Calculated properties

Within r2SCAN+U, LuVWO6 in Pna2_1 is found to have a formation energy per atom of -2.86 eV per atom.
Within DFT-r2SCAN, TaNbNi6 in P4/mmm is found to have an average volume per atom of 12.0 A^3/atom.
Within DFT-HSE06, CuBe18BSe20 in P2 is found to have a volumetric mass density of 4.42 g/cc and an E_hull (compound itself excluded from the hull) of 23 meV atom⁻¹.
Within HSE06, on the structure from r2SCAN, sulvanite-type Cu3VTe4 in P-43m is found to have an ion-clamped dielectric constant from the HSE06 hybrid functional of 8.70.
HgS in C2/c was studied in DFT-r2SCAN, where its net magnetization equals 0.00 Bohr magnetons per atom.
BaIr2B2 in I4/mmm was studied in r2SCAN, from the optical spectrum, where its plasma frequency of the Drude term equals 3.24 eV.
Within r2SCAN+rVV10, KNaGa2Bi2Sb6 in Pmn21 is found to have a formation energy per atom of -0.25 eV per atom.
Within DFT-r2SCAN, Y2Pd2O7 in Fd-3m is found to have a formation energy per atom of -2.15 eV per atom.
ScAl5N5 in P3m1 was studied in r2SCAN, from the optical spectrum, where its plasma frequency of the Drude term equals 2.01 eV.
Within DFT-r2SCAN, Ni3SiO5 in C2/m is found to have a net magnetization of 0.00 Bohr magnetons per atom.
Within Boltzmann equation in r2SCAN, with Cd's mass set to 65.4, CdZn4S5 in R3m (temperature: 300, mass of: Cd, mass: 65.4) is found to have an average lattice thermal conductivity at 300 K (BTE, r2SCAN) with the atomic mass of one element changed of 14.46 W/m·K, a lattice thermal conductivity along the most conductive direction at 300 K (BTE, r2SCAN, atomic mass of one element changed) of 15.36 W/m·K, a lattice thermal conductivity along the least conductive direction at 300 K (BTE, r2SCAN, one element's atomic mass modified) of 12.65 W/m·K, a lattice thermal conductivity anisotropy κ_max/κ_min at 300 K with one element's mass changed (BTE, r2SCAN) of 1.21, a mean phonon thermal conductivity of the isotopically pure crystal at 300 K from the Boltzmann transport equation in r2SCAN, with the mass of one element altered of 15.35 W/m·K and an average frequency-normalised phonon broadening at 300 K from Boltzmann transport in r2SCAN with a modified mass for one element of 1.92 %.
Mg3Ti2AlB12 in P6mm (spin-orbit: if heavy) was studied in isotropic Eliashberg theory in r2SCAN, where its T_c (iso. Eliashberg, r2SCAN, incl. any SOC correction) equals 0.3 K.
Within Boltzmann equation in r2SCAN, SrPt4P6 in C2/c is found to have a fractional contribution of intermode tunnelling to κ_ph at T = 300 K from the phonon Boltzmann equation in r2SCAN of 0.85 %, a κ_L anisotropy (max/min) at 300 K from the r²SCAN phonon BTE of 1.24, a worst-direction phonon thermal conductivity k_ph at 300 K (Boltzmann transport, r2SCAN) of 12.73 W/m·K, an average phonon linewidth-to-frequency ratio at 300 K from the Boltzmann transport equation with r2SCAN of 0.38 % and an orientationally averaged κ_lat at 300 K from r2SCAN of 14.4 W/m·K.
MgIn4N5 in I-4 was studied in r2SCAN+rVV10, where its plasma frequency along the a axis equals 2.65 eV, its unscreened plasma frequency along b equals 2.65 eV, its c-axis plasma energy ħω_p equals 2.63 eV and its max. eigenvalue of the ω_p tensor equals 2.65 eV.
YAuS2 in R-3m was studied in DFT-r2SCAN, where its volumetric mass density equals 5.44 g/cc, its E_hull (compound itself excluded from the hull) equals 47 meV atom⁻¹ and its energy of cohesion equals 4.85 eV per atom.
A (11-21) slab of Ti3Mn3GaGe2 in P-62m was studied in DFT-r2SCAN, where its E_surf equals 1.75 J/m².